DFT results

amorphous In-Ga-Zn oxide (In:Ga:Zn = 5:1:3), In atom (bonded to 6 O at 2.10 to 2.31 Å), defect-free, quenched sample 2 | HSE06 on r2SCAN geometries (remark: such values missed their lab check, which had only other elements; a learned potential made the glass) | quadrupole coupling C_Q of ¹¹⁵In -103 MHz
CH* → C* + H* on Ru(0001) | optB88-vdW//rev-vdW-DF2 (remark: the same calculation in rev-vdW-DF2 missed its lab check) | activation barrier from the adsorbed reactant 0.90 eV
the reaction MoO2Br2* → MoOBr2* + O* on Mo(111) | r2SCAN+rVV10//rev-vdW-DF2 (remark: the same calculation in rev-vdW-DF2 missed its lab check; it probably has a faster way to split) | activation barrier from the adsorbed reactant 0.85 eV | energy of the transition state relative to the gas-phase reactant -6.30 eV
Rh (space group Fm-3m, cubic), (111) cleavage through a layer of substitutional Be on Rh sites, Γ_Be = 4.0 nm⁻² (1 per 4 primitive 2D cells), cell charge q = 0, cleaved between atomic planes spaced by 2.19 Å | r2SCAN+rVV10 on r2SCAN geometries (remark: not checked against measurements) | relaxed work of separation (both faces together) 5.21 J/m²
monoclinic HfO2 (space group P2_1/c, monoclinic), Br at the O position, Wyckoff 4e, neighbour shell 3 × Hf + 1 × O, d_avg = 2.19 Å | HSE (remark: this method missed its lab check on levels) | emission width at 300 K (hole capture at charge 0) 0.60 eV
a-SiO2 (4.1 OH/nm²), reaction O-H* + Hf(NMe2)4 → O-Hf(NMe2)3* + HNMe2 (Hf(NMe2)4 = tetrakis(dimethylamido)hafnium) at a full inhibitor layer of butyltrihydroxysilane (bound by Si(nBu)(OH)3 + H* → SiC4H11O2* + H2O; 2.8 per nm²), 1.45 nm² supercell | rev-vdW-DF2//r2SCAN+rVV10 (remark: not checked against measurements; one patch of a glass that a learned potential made; the slab has a lower form) | reaction energy (from the separated reactants to the adsorbed products) -0.81 eV
hydroxylated m-ZrO2(-111) with 4.5 bridging OH/nm², band of the symmetric Mo-O stretch of O bonded to Mo and Zr (mixed with the skeletal bend at Zr bonded to seven O; one mode per cell) at the reacting site after the step O-H* + MoO2Cl2 → O-MoO2Cl* + HCl, cell area 1.3 nm² | rev-vdW-DF2 (remark: the product may have lower forms) | mean length of the stretching bonds 1.767 Å
amorphous Ga-Zn-O with Ga:Zn = 5:1, Ga atom (bonded to 4 O at 1.85 to 1.87 Å) (the lower in coupling of 2 such), pristine, quenched model 2 | r2SCAN with semicore states (remark: such values missed their lab check; a learned potential made the glass) | quadrupole coupling C_Q of ⁷¹Ga 15.4 MHz
a free-standing (001) film of 6 cation layers cut from polar orthorhombic (Pca21) Hf0.5Zr0.5O2, polar axis c, Hf and Zr in alternate planes, with 4 H2O taken up on each face per 26 Å² cell, faces named by its polarization as cut | r2SCAN+rVV10 (remark: not checked against measurements; the film left that phase as it relaxed, and what it became depends on the search; some molecules are loosely bound and turn easily; sensitive to the arrangement of H; the k-mesh can miss a band edge) | ionisation energy (polarization's positive face) 5.24 eV | ionisation energy (polarization's negative face) 5.23 eV | electron affinity (polarization's positive face) 1.06 eV | electron affinity (polarization's negative face) 1.06 eV | computed band gap (counting any surface states) 4.2 eV
gas-phase dissociation AlCp → Al + Cp | r2SCAN-D4//ωB97X-D3(BJ) (remark: not checked against measurements) | bond dissociation energy at 0 K 3.90 eV
gaseous AlH(OEt), name: ethoxohydridoaluminium | ωB97X-D3(BJ) | Hirshfeld charge on the Al atom 0.39 e | Hirshfeld charge on the lone H on the central Al -0.14 e | Hirshfeld charge on the ethoxo ligand -0.25 e | Hirshfeld spin population on the Al atom 0.79 | Hirshfeld spin population on the lone H on the central Al 0.13 | Hirshfeld spin population on the ethoxo ligand 0.08
gas-phase dissociative ionization e⁻ + WF5(OSiMe3) → WF4(OSiMe3) + F⁺ + 2 e⁻ | B2GP-PLYP-D3(BJ)//ωB97X-D3(BJ) (remark: not checked against measurements) | thermochemical threshold energy at 0 K 22.42 eV
formation of adsorbed Cp and SiI2 from adsorbed cyclo[CH(SiI2)CHCHCHCH] on silicon-terminated hexagonal MoSi2(10-11) | rev-vdW-DF2 (remark: the surface itself rearranges) | Si-C distance in the transition state (breaking bond) 2.45 Å | magnitude of the transition state's imaginary frequency (rigid slab) 196 cm-1 | net Bader charge on the adsorbate in the transition state -0.74 e | zero-point correction to the forward barrier -0.05 eV
C vacancy in a stack of monoclinic HfO2(001) between TaC(001) electrodes, 6-fold Ta-coordinated site in the electrode, 4.4 Å from interface 1, 7.5×10¹³ cm⁻² | r²SCAN (remark: one site in one model; not checked against measurements) | formation energy at the electrode's Fermi level (against graphite) 0.19 eV
single Nb atom on freestanding pristine monolayer InSe, TS for passing through the sheet | r2SCAN+rVV10 (remark: the highest hop lies on one face, not in the crossing) | distance from the sheet's mid-plane 3.50 Å | Bader charge of Nb 1.21 e | Hirshfeld moment of Nb 1.26 μB | net spin moment 1 μB | shortest Nb-Se distance 2.49 Å | shortest Nb-In distance 2.71 Å
Rh2Si (space group Pnma, orthorhombic), (011)-oriented surface, outer planes as cut: Si2/Si2/Rh2/Rh2 at depths of 0.0/1.0/1.1/2.1 Å, axes: 5.5 × 3.9 × 7.4 Å | optB88-vdW//rev-vdW-DF2 (remark: not checked against measurements) | work function 4.9 eV
InGaZnO4 (space group P2/m, monoclinic), Li at the Zn position next to the O vacancy, Ga and Zn arranged in ordered rows, 0 charge state, spin-1/2 center, at the O site bonded to 3 In and 1 Zn (average bond length 2.12 Å), point group close to Cs | DD-PBE0 on HSE06 geometries (remark: this charge is never the stable one) | net spin on all the Ga atoms 0.02 electrons | net spin on all the In atoms 0.47 electrons | net spin on all the Li atoms 0.04 electrons | net spin on all the O atoms 0.45 electrons | net spin on all the Zn atoms 0.01 electrons
stepped H-terminated 4H-SiC(000-1) surface with bilayer-high steps, reaction SiH2Cl2(g) + H* → SiH2Cl* + HCl(g) (exchange with a surface group; the two bonds swap partners) at a surface Si atom at a step's edge, 2.62 nm² surface cell | rev-vdW-DF2//r2SCAN+rVV10 (remark: not checked against measurements; a higher saddle may lie on the way) | activation barrier (from the adsorbed state) 2.32 eV | transition-state energy (relative to the separated reactants) 1.95 eV | reverse barrier (from the adsorbed products) 1.36 eV | overall barrier (largest rise from any state to a later one, desorption included) 2.32 eV
gas-phase reaction between SiCl(CH3)3 and SiH3 yielding Si(CH3)3 and SiH3Cl by abstraction | ωB97M-V//ωB97X-D3(BJ) (remark: this method missed its lab check on activation energies) | activation enthalpy at 298 K (from separated reactants, doublet path) 93.0 kJ/mol
HfO2/SiO2 on Si(001) (model 2), mean line of the regular Si atoms inside the amorphous SiO2 on the channel's lower face in a stack | PBEsol on HSE06 geometries (remark: one small model of the interface; the frozen core made Si's shifts 12% too large in test molecules) | standard deviation over atoms of the initial-state Si 2p shift 0.31 eV
gas-phase oxidative addition RhCp + CH4 → RhH(CH3)Cp | r2SCAN-D4//ωB97X-D3(BJ) (remark: the same calculation in ωB97M-V missed its lab check on activation energies; DFT didn't confirm the whole path; part of the path wasn't followed, so the barrier may be higher) | transition-state enthalpy at 298 K (relative to the separated reactants, triplet path, step 2 of 2) -21.2 kJ/mol
dissociation of ReF5 into ReF4 and F in the gas phase | CCSD(T)//ωB97X-D3(BJ) (remark: not checked against measurements) | bond dissociation energy at 0 K 3.98 eV
pristine tungsten (110) substrate, Cl atom (in Cl3MoO; bonded to Mo, and to 2 W of the surface) of the adsorbed product of the step MoOCl4 → MoOCl3* + Cl*, θ = 0.88 nm⁻² | r2SCAN ΔSCF on r2SCAN+rVV10 geometries (remark: its lab check passed, but had no case like this; not fully relaxed in its magnetic state; the product may have lower forms) | core-level Cl 2p3/2 binding energy (from the Fermi level, calibrated to one measured line) 199.18 eV
amorphous 4:1:1 indium-gallium-zinc oxide, O atom (bonded to 4 In; 2.80 Å from the defect) at interstitial H (charge -1; as a hydroxyl; nearest metals Ga at 2.4 Å, In at 2.6 Å, In at 2.7 Å, In at 2.8 Å and In at 3.2 Å) | r²SCAN (remark: such values missed their lab check; a learned potential made the glass; metals trap two of the electrons, and in HSE06 such forms are almost never as stable as charge +1; includes a lasting rearrangement of the glass) | quadrupole coupling C_Q of ¹⁷O -2.68 MHz | field-gradient asymmetry η 0.43
aqueous conversion of [Cr(HO2)3(H2O)3] (octahedral, quartet, ligand bound by 3 O, protonated at O ×3) to [Cr(HO2)3(H2O)2] (octahedral, quartet, ligand bound by 3 O and 1 OH, protonated at O ×2 and coordinated O), balanced by liquid water; ligand, in any protonation state: peroxide | PBE0-D3(BJ)/SMD//B3LYP-D4 with no outer waters (remark: not checked against measurements) | standard Gibbs energy change at 25 °C 16.1 kJ/mol
TiSi2 (space group Fddd, orthorhombic), Rh at the Si position, lattice parameters ordered a < b < c | RPBE + defect scattering theory (remark: not checked against measurements) | residual resistivity in the dilute limit (averaged over directions) 37.4 μΩ cm per at.%
electron-impact dissociative attachment of C5F12 gas forming CF3CFCF2CF2CF3 and F⁻, parent molecule: perfluoropentane | B2GP-PLYP-D3(BJ)//ωB97X-D3(BJ) (remark: not checked against measurements) | thermochemical threshold energy at 0 K 1.45 eV
bare rutile-phase TiO2 (110) substrate, surface O atom (bonded to 3 Ti, and to Hf of the adsorbate; 1.1 Å below the adsorbate-free surface's top heavy atom) beside the adsorbed product of the step HfCl4 → HfCl3* + Cl*, θ = 0.87 nm⁻² | r2SCAN on r2SCAN+rVV10 geometries (remark: the product may have lower forms) | Bader charge of O (ground state) -1.25 e | Bader charge of O (with the core hole, counting its charge) -0.81 e
Al (space group Fm-3m), Pd on Al's site at the intrinsic stacking fault on (111), relative to its site in the bulk | PBEsol on rescaled r2SCAN geometries (VASP) (remark: not checked against measurements) | site energy (1.2 Å from the fault's middle, in hexagonal stacking) 0.061 eV | site energy (3.5 Å from the fault's middle, in cubic stacking) 0.082 eV | site energy (5.8 Å from the fault's middle, in cubic stacking) -0.047 eV
otherwise H-terminated Si(001)-(2×1), reaction PH3(g) → PH2* + H* (dissociative adsorption) at the two atoms of one dimer (bare Si and bare Si), 2.36 nm² surface cell | transition-state theory on r2SCAN+rVV10 (remark: this method missed its lab check on barriers) | log10 of the rate of crossing the barrier in s⁻¹ (from the gas at 1 Torr, per free site, 800 °C) 4.6 | log10 of the rate of crossing the barrier in s⁻¹ (from the gas at 1 Torr, per free site, 1000 °C) 4.3 | log10 of the rate constant of crossing the barrier in s⁻¹ (from the adsorbed state, 400 °C) 8.7 | log10 of the rate constant of crossing the barrier in s⁻¹ (from the adsorbed state, 600 °C) 9.6 | log10 of the rate constant of crossing the barrier in s⁻¹ (from the adsorbed state, 800 °C) 10.1 | log10 of the rate constant of crossing the barrier in s⁻¹ (from the adsorbed state, 1000 °C) 10.5
tetragonal (P42/nmc) ZrO2:Sc with Sc at a cation-site fraction of 6.25% and compensating V_O at an O-site fraction of 1.56%, on a (001) polar-phase template at -3% epitaxial strain, in its own energetically favored orientation, one Zr30Sc2O63 quasirandom configuration | HSE06 on r2SCAN+rVV10 geometries (remark: the same calculation in r2SCAN+rVV10 missed its lab check) | energy relative to the polar Pca21 film -20.6 meV per formula unit
zinc blende SiGe (space group F-43m, cubic), Co at an interstitial site, ordered phase of the alloy, minimum-energy defect configuration at each q | HSE (remark: not checked against measurements) | isotropic principal value of the elastic dipole (positive if it expands the crystal) (charge +1, Fermi level at the valence band top) 3.1 eV